{"compound": "gas-phase dissociative ionization e⁻ + SiH2(NMe2)2 → SiH2(NMe2) + NMe2⁺ + 2 e⁻", "method": "CCSD(T)//ωB97X-D3(BJ)", "remark": "not checked against measurements; a ground state's spin is unsure; the ion is taken intact, though it has a lower isomer", "Eth (thermochemical, 0 K) [eV]": 12.95}
{"compound": "reaction AlH(iPr-amd)* → AlH* + iPr-amd* on Al/Co-terminated CoAl(110)", "system": "iPr-amd: N,N'-diisopropylacetamidinate", "method": "RPBE//rev-vdW-DF2", "remark": "a much lower path may exist; DFT didn't follow the whole path", "activation energy (Ea) relative to the adsorbed reactant state [eV]": 3.37}
{"compound": "oxygen vacancy near the a-Al₂O₃/a-InGaZn₄O₇ interface", "system": "0.2 Å into the amorphous Al2O3 from interface 1, at a site bonded to 1 Al + 1 Ga + 2 Zn, Fermi level at the VBM of amorphous InGaZn4O7, against O2 molecules", "method": "HISS", "remark": "one site in one model; a nearby site is lower; a lower state of another sort isn't counted; not checked against measurements", "formation energy, charge state +1 [eV]": 2.36}
{"compound": "the reaction C2H6* → C2H5* + H* on Si-terminated C54-TiSi2(111)", "method": "harmonic transition-state theory on RPBE//rev-vdW-DF2", "lg(k_rev/s⁻¹) at 300 °C, site-normalised, unit coverages": 2.2, "log₁₀ of the surface reaction probability per collision from the gas phase at 300 °C": -18.2}
{"compound": "wz-AlN with B on 25% of all cation sites, ordered into alternate cation layers along c", "system": "stress-free, Al36B12N48 cell", "method": "DFT (PBEsol)", "remark": "not checked against measurements", "lattice constant a [Å]": 3.013, "unit-cell edge c [Å]": 4.771}
{"compound": "clean Cu(111)", "system": "MoCl5 adsorbed on a full inhibitor layer of acetylacetone (enol) (bound by Hacac → C5H7O2* + ½ H2; 2.7 per nm²), 1.48 nm² cell, gas at 10 Pa", "method": "transition-state theory on rev-vdW-DF2//r2SCAN+rVV10", "remark": "not checked against measurements; the inhibitors move aside, over an unknown barrier; with estimated vibrations", "log10 of the fractional coverage of physisorbed or chemisorbed intact molecules in equilibrium with the gas at 400 °C, not counting reactions": 0.0}
{"compound": "Co_4/RuO₂(110) (clean surface)", "system": "lowest form found, unreacted with the surface", "method": "r2SCAN+rVV10", "remark": "this method missed its lab check; rests on an intact structure that is metastable against reacting with the surface; the slab's magnetism may be an artefact", "single-atom removal energy, referenced to an isolated adatom on the surface [eV]": 0.94, "fragmentation energy into adsorbed clusters of 2 and 2 atoms [eV]": 1.32}
{"compound": "amorphous Al₂O₃ surface bearing 7.2 OH groups per nm²", "system": "reaction Mo(cht)(CO)3 → Mo(cht)(CO)2* + CO (Mo(cht)(CO)3 = tricarbonyl(cycloheptatriene)molybdenum) at a full inhibitor layer of acetic acid (bound by AcOH + OH* → C2H3O2* + H2O; 5.4 per nm²), 1.11 nm² cell, gas at 10 Pa", "method": "transition-state theory on HSE06-D3(BJ)//r2SCAN+rVV10", "remark": "not checked against measurements; a surface atom is drawn up, over an unknown barrier; from a constrained structure, not a true saddle; one patch of a glass that a learned potential made; the final products' energy is unknown; the reference layer relaxed to a lower form; the slab has a lower form; with estimated vibrations", "log10(r_net / s⁻¹) per site at 150 °C, competing reactions neglected": -41.3, "log10(r_net / s⁻¹) per site at 250 °C, competing reactions neglected": -33.8, "log10(r_net / s⁻¹) per site at 350 °C, competing reactions neglected": -28.7}
{"compound": "gaseous Se(NH2)2⁺", "system": "doublet, cation of: diamidoselenium", "method": "ωB97X-D3(BJ)", "minimum Se–N distance between central atom and ligand [Å]": 1.754, "longest Se(center)–N(ligand) distance [Å]": 1.784, "N–Se–N valence angle [degrees]": 96}
{"compound": "amorphous InGaZnO₄ quenched at 3 K/ps", "system": "Ga atom (bonded to 4 O at 1.82 to 1.88 Å), defect-free, quenched sample 4", "method": "HSE06 on r2SCAN geometries", "remark": "such values missed their lab check; a learned potential made the glass", "⁷¹Ga quadrupolar coupling constant C_Q [MHz]": -15.6}
{"compound": "β-silicon nitride", "system": "Fe_Si, charge 0, spin 2, about Cs symmetry, nucleus: N with 2 Si at 1.70 to 1.71 Å and 1 Fe at 1.86 Å, 1.86 Å from the atom with the most spin, mean of 2 alike", "method": "hybrid DFT (HSE06)", "remark": "the ground state is unsure", "Np↑ − Np↓ in the atom's PAW sphere [electrons]": 0.078}
{"compound": "reaction cyclo[C(C(C)2)CHCHC(CH2)CHCH]* → cyclo[C(CC)CHCHC(CH2)CHCH]* + C* on Ru(0001)", "method": "r2SCAN+rVV10//rev-vdW-DF2", "remark": "the same calculation in rev-vdW-DF2 missed its lab check", "activation energy (Ea) relative to the adsorbed reactant state [eV]": 1.06}
{"compound": "gas-phase dissociative electron attachment e⁻ + PHMe2 → PMe2 + H⁻", "method": "PBE0-D3(BJ)//ωB97X-D3(BJ)", "remark": "not checked against measurements", "Eth (thermochemical, 0 K) [eV]": 2.65}
{"compound": "4H-silicon carbide", "system": "Cuᵢ", "method": "r2SCAN with HSE06 band edges", "remark": "a lower state may be missing", "max. stable charge state q [e]": 1, "lowest stable charge state q [e]": 0.00}
{"compound": "gas-phase reaction Al(CH3CH(CH2)CH3)2(iPr-amd) → Al(CH3CH(CH2)CH3)(iPr-amd)(CH3) + CH3CHCH2", "system": "iPr-amd: N,N'-diisopropylacetamidinate", "method": "transition-state theory on r2SCAN-D4//PBE0-D3(BJ) with Lindemann falloff", "remark": "the same calculation in ωB97M-V missed its lab check on main-group rates", "log10 of the rate coefficient in s⁻¹ at 300 °C with N₂ as bath gas at 100 Pa": -7.0}
{"compound": "bare Ge(100), with buckled dimers (p(2×2))", "system": "Cl atom (bonded to Hf, and to Ge of the surface) of intact adsorbed HfCl4, coverage 0.78 per nm²", "method": "r2SCAN on r2SCAN+rVV10 geometries", "Bader effective charge of chlorine in the ground state [e]": -0.61, "final-state partial charge on Cl from Bader analysis, including the charge of the core hole [e]": 0.02, "Bader electron gain ΔN of the adsorbate in response to core ionization (overestimates the transferred charge)": 0.33}
{"compound": "In-Ga-Zn oxide (amorphous, 3:1:1 metal atomic ratio)", "system": "O atom (neighbours Ga at 1.82 Å (which has 5 O), In at 2.04 Å (5 O), In at 2.12 Å (6 O); 2.85 Å from the defect) at interstitial H (charge -1; as H on metal; nearest metals In at 2.0 Å, In at 2.0 Å, In at 2.8 Å, In at 2.9 Å and In at 3.0 Å)", "method": "HSE06 on r2SCAN geometries", "remark": "such values missed their lab check; a learned potential made the glass; usually not the lowest form at this charge; includes a lasting rearrangement of the glass; the sign means little, as η is near 1", "¹⁷O quadrupolar coupling constant C_Q [MHz]": 4.82, "quadrupolar asymmetry parameter ηQ": 0.89}
{"compound": "Si(110) surface with all other surface sites capped by H", "system": "reaction BCl3(g) → BCl2* + Cl* (dissociative adsorption) at two bonded surface atoms (bare Si and bare Si), 1.25 nm² cell", "method": "RPBE//r2SCAN+rVV10", "remark": "r2SCAN+rVV10 missed its lab check on barriers; a barrierless path may exist", "activation barrier from the adsorbed state [eV]": 0.13, "ΔE‡ measured from the infinitely separated reactants [eV]": 0.34, "activation energy of the reverse reaction [eV]": 1.62, "overall activation energy, largest rise from any state to a later one [eV]": 0.34}
{"compound": "an adatom of Au on free-standing monolayer 2H-WTe2", "method": "hybrid DFT (HSE06)", "remark": "a further charge may be stable", "favored charge state with the Fermi energy at the gap centre [e]": 0.00, "upper limit of the stable charge-state range [e]": 1, "minimum stable defect charge q_min [e]": -1}
{"compound": "In-Ga-Zn oxide (amorphous, 2:1:1 metal atomic ratio)", "system": "O atom (bonded to 1 In, 1 Ga and 1 Zn; 2.07 Å from the defect) at interstitial H (charge +1; as a hydroxyl; nearest metals In at 2.6 Å, In at 2.8 Å, Ga at 2.8 Å, In at 2.9 Å and Ga at 3.1 Å)", "method": "HSE06 on r2SCAN geometries", "remark": "such values missed their lab check; a learned potential made the glass", "¹⁷O quadrupolar coupling constant C_Q [MHz]": 3.31}
{"compound": "Si nitride Si-N bond cleavage by HF₂⁻ (Si(NHSiH₃)F₂-NHSiH₃ cluster, aqueous phase)", "system": "3 further explicit waters, etchant at 1 mol/L, associative path", "method": "LC-ωPBE-D3(BJ)/SMD//B3LYP-D4", "remark": "this method missed its lab check; the change with temperature is unreliable; ωB97M-V's Si-N barriers are far below those from measured etch rates", "log10 of the reaction rate per bond in 1/s from the Eyring equation at 80 °C with 1 M etchant": 6.3}
{"compound": "H2 Pd1 Zr2", "space_group": "I4/mmm", "system": "r2SCAN structure", "method": "DFT (r2SCAN)", "Sharvin conductance per unit area through the (001) plane [×10¹⁵ S/m²]": 0.745, "Sharvin conductance per unit area through the (100) plane [×10¹⁵ S/m²]": 0.778, "Sharvin conductance per unit area through the (110) plane [×10¹⁵ S/m²]": 0.800, "Sharvin conductance per unit area through the (101) plane [×10¹⁵ S/m²]": 0.791, "Sharvin conductance per unit area through the (111) plane [×10¹⁵ S/m²]": 0.810}
{"compound": "amorphous oxide of Ga and Zn in the atomic ratio 1:1", "system": "O vacancy holding one H (charge 0; as H on metal; the missing O was bonded to 2 Ga and 1 Zn; nearest metals Ga at 1.8 Å, Zn at 2.0 Å, Ga at 2.9 Å, Zn at 3.0 Å and Zn at 3.1 Å)", "method": "hybrid DFT (HSE06)", "remark": "not checked against measurements; a learned potential made the glass", "energy of charge state q minus the mean energy of states q−1 and q+1 (q is never stable when positive) [eV]": 0.84}
{"compound": "GaEt3 adsorbed on α-cristobalite SiO2(101) with 4.9 single silanols per nm²", "system": "coverage 0.61 per nm², intact", "method": "r2SCAN+rVV10", "remark": "this method missed its lab check", "ΔE_ads (negative means binding) [eV]": -1.00}